| Crystal | Space group | Functional | Bulk modulus [GPa] |
|---|---|---|---|
| monoclinic Ca8PbZnFe6Si16O48 | No. 5 | r2SCAN+U | 110 |